Simulation summary

compound; symmetry; case; theory; remark; result
scission of chemisorbed HCO into adsorbed CH and adsorbed O on CsCl-type RuSi(110) with Ru/Si termination; -; -; rev-vdW-DF2; this method missed its lab check; activation barrier from the adsorbed reactant 0.98 eV
free-standing (101) slab of polar orthorhombic (Pca21) Hf₀.₅Zr₀.₅O₂ with 8 cation layers; -; polar axis c, Hf and Zr in alternate planes, with 3 × (O replaced by 2 F) on each face per 37 Å² cell; LDA on r2SCAN+rVV10 geometries; not checked against measurements; "energy of the crystal that it was cut from relative to the bulk monoclinic (P21/c) phase 43.3 meV per cation; vacuum level at the polarization's positive face minus that at its negative face -0.88 eV"
alpha-cristobalite SiO₂ (101) surface, single silanol coverage 4.9 /nm²; -; "reaction O-Ru(C5H5)* + H2 → O-RuH* + CpH (co-reactant's ligand exchange; following O-H* + RuCp2 → O-Ru(C5H5)* + CpH; the grafted Ru is bonded to one O and one OH of the surface), 1.63 nm² cell"; r2SCAN+rVV10; -; "zero-point correction to the activation barrier (from the adsorbed state) 0.05 eV; zero-point correction to the transition-state energy (relative to the separated reactants) 0.21 eV; zero-point correction to the adsorption energy before reaction 0.16 eV; zero-point correction to the reaction energy (from the separated reactants to the separated products) 0.14 eV"
monoclinic Ga₂O₃; -; (Al_Ga–Vac_Ga) defect complex, charge -1, spin 1, on the Ga site with 4 O at a mean 1.84 Å and the Ga site with 4 O at a mean 1.84 Å, about C2h symmetry, nucleus: O with 2 Ga at 1.97 Å, with the most spin, mean of 2 alike; DD-PBE0 on HSE06 geometries; -; "isotropic ¹⁷O hyperfine coupling a -24.5 MHz; axial ¹⁷O hyperfine coupling b (A∥ = a + 2b) -67.9 MHz; quadrupole coupling eQVzz/h of ¹⁷O -14.7 MHz; net spin on the atom (in its Voronoi cell) 0.935 electrons"
Ru(0001)-p(2×2)-O (θ = 1/4, hcp sites); -; C atom (bonded to 2 H, C and Ru) of intact adsorbed RuCpEt(CO)2, coverage 0.99 per nm²; PBEsol ΔSCF on r2SCAN+rVV10 geometries; "not checked against measurements; at best metastable, as a reacted form is lower"; core-level C 1s binding-energy shift (relative to C bonded to 2 H, C and Ru in gaseous RuCpEt(CO)2, after adding the adsorbate-free surface's work function) -0.67 eV
tetragonal Ru₅Nb₃B₂; P4/mbm; r2SCAN structure; r2SCAN with spin–orbit coupling + Boltzmann transport with a constant relaxation time; "the same calculation in r2SCAN missed its lab check on Hall coefficients for a constant mean free path; so anisotropic that a polycrystal's value can lie far from the mean"; "ordinary weak-field Hall coefficient at 295 K (negative if electron-like) (field along a) 0.092 ×10⁻¹⁰ m³/C; ordinary weak-field Hall coefficient at 295 K (negative if electron-like) (field along c) 53.6 ×10⁻¹⁰ m³/C; ordinary weak-field Hall coefficient at 295 K (negative if electron-like) (averaged over directions) 17.9 ×10⁻¹⁰ m³/C"
the gas-phase ion-pair formation e⁻ + TiOI → TiI⁺ + O⁻ + e⁻; -; -; CCSD(T)//ωB97X-D3(BJ); "not checked against measurements; some of this molecule's thresholds have a large triples correction"; thermochemical threshold energy at 0 K 12.69 eV
interstitial Cu at the Σ5 (210)[001] symmetric tilt grain boundary in diamond-cubic Si; -; charge +1, one solute atom per 0.99 nm²; r2SCAN; "not checked against measurements; no finite-size charge correction"; segregation energy from an interstitial site in bulk Si (negative if bound) (most stable site) -0.48 eV
cubic AlNi; Pm3̄m; manganese diffusing by the vacancy mechanism, on Ni's site, paired with a vacancy of Ni, rich limits set by the pure elements or spontaneous vacancies, ignoring other compounds; r2SCAN; "this method missed its lab check; an upper bound; diffusion in real samples may be far faster"; "activation energy of diffusion with equilibrium vacancies (Ni-rich) 3.84 eV; activation energy of diffusion with equilibrium vacancies (Al-rich) 2.78 eV"
bond scission of adsorbed Al(CH₃)₃Br that gives Al(CH₃)₃* and Br* on tungsten (110); -; -; RPBE//rev-vdW-DF2; "a bond is so stretched that an adsorbate may be little more than its pieces; no saddle, as the path falls straight to the products; further bonds break past the saddle"; energy of the proposed path's top above the adsorbed reactant 0.21 eV
electron-induced dipolar dissociation of gaseous Hf(SH)₃ into Hf(SH)₂⁺ and SH⁻; -; -; r2SCAN-D4//ωB97X-D3(BJ); not checked against measurements; thermochemical threshold energy at 0 K 8.79 eV
amorphous In-Ga oxide (In:Ga = 1:1); -; O atom (bonded to 2 In and 1 Ga at 1.83 to 2.12 Å), defect-free, quenched sample 1; HSE06 on r2SCAN geometries; "such values missed their lab check; a learned potential made the glass"; quadrupole coupling C_Q of ¹⁷O 6.27 MHz
sapphire (Al₂O₃); -; Fe_Al, charge +1, spin 1, about C1 symmetry, nucleus: O with 1 Fe at 1.84 Å and 3 Al at 1.90 to 2.05 Å, 1.84 Å from the atom with the most spin; PBEsol on HSE06 geometries; -; "isotropic ¹⁷O hyperfine coupling a -1.55 MHz; axial ¹⁷O hyperfine coupling b (A∥ = a + 2b) 5.23 MHz; quadrupole coupling eQVzz/h of ¹⁷O -4.06 MHz; net spin on the atom (in its Voronoi cell) 0.084 electrons"
the aqueous cleavage of the Si-Cl bond of Si(SiH3)3-Cl (a cluster model of silicon after a halogen's etch) by water (helped by F⁻); -; 3 further explicit waters, etchant at 1 mol/L, direct path with no adduct; PBE0-D3(BJ)/SMD//B3LYP-D4; "this method missed its lab check; the change with temperature is unreliable; rough, as its top isn't a saddle"; log10 of the Eyring rate per bond in s⁻¹ (80 °C, 1 mol/L of etchant) 4.3
the aqueous cleavage of the Sn-O bond of Sn(OH)3-OSi(OH)3 (a cluster model of a silicate of Sn) by HF; -; 3 further explicit waters, etchant at 1 mol/L, a path on which the metal first binds the new group; ωB97M-V/SMD//B3LYP-D4; "this method missed its lab check; includes the metal's uptake of water; the metal may hold too few waters; forms with a further bridge, which can be much lower, were left out"; "Gibbs energy of the reactant complex relative to the separated reactants (25 °C) -45.6 kJ/mol; Gibbs energy of the first transition state relative to the separated reactants (Sn-F forms and 2 H transfers, 25 °C) -0.1 kJ/mol; Gibbs energy of the intermediate relative to the separated reactants (with the bond whole and a new group other than water on the metal, 25 °C) -40.9 kJ/mol; Gibbs energy of the second transition state relative to the separated reactants (Sn-O breaks, 25 °C) -21.5 kJ/mol; Gibbs energy of the product complex relative to the separated reactants (25 °C) -51.7 kJ/mol"
amorphous Si₃N₄, surface groups: 4.3 NH₂/nm² + 4.3 NH/nm²; -; "bis(ethylcyclopentadienyl)ruthenium adsorbed on a full inhibitor layer of trichloro(propyl)silane (bound by Si(nPr)Cl3 + H* → SiC3H7Cl2* + HCl; 2.6 per nm²), less one molecule per cell,, 1.16 nm² cell, gas at 10 Pa"; transition-state theory on optB88-vdW//r2SCAN+rVV10; "not checked against measurements; one patch of a glass that a learned potential made; the slab has a lower form; with estimated vibrations"; log10 of the equilibrium fractional coverage by the intact molecule, ignoring reactions (250 °C) -5.6